DFT results

Calculations on dissociation of adsorbed Mo(cyclo[CCHCHCHCHCH])(C6H6) into Mo(C6H6)* and cyclo[CCHCHCHCHCH]* on Mo(321) with harmonic transition-state theory on r²SCAN+rVV10//rev-vdW-DF2 (remark: the same calculation in rev-vdW-DF2 missed its lab check on barriers; the barrier may be too low, as DFT didn't follow the whole path; the barrier may be far too high, as the path may not begin at the reactant's lowest pose) yield a 200 °C forward rate constant, log10(k/s⁻¹) of 4.9, a 300 °C forward rate constant, log10(k/s⁻¹) of 6.4, a 400 °C forward rate constant, log10(k/s⁻¹) of 7.4 and a log10 of the reverse rate coefficient in s⁻¹ per surface site at 300 °C, for unit coverages of the reacting species of 4.3. Calculations on CF2C(O)CHC(CF3)O* → CF3C(O)CHC(CF)O* + F* on Ru(0001) with harmonic transition-state theory on r²SCAN+rVV10//rev-vdW-DF2 (remark: the same calculation in rev-vdW-DF2 missed its lab check on barriers) yield a 200 °C forward rate constant, log10(k/s⁻¹) of 8.4, a 300 °C forward rate constant, log10(k/s⁻¹) of 9.2, a 400 °C forward rate constant, log10(k/s⁻¹) of 9.7 and a log10 of the reverse rate coefficient in s⁻¹ per surface site at 300 °C, for unit coverages of the reacting species of 4.0.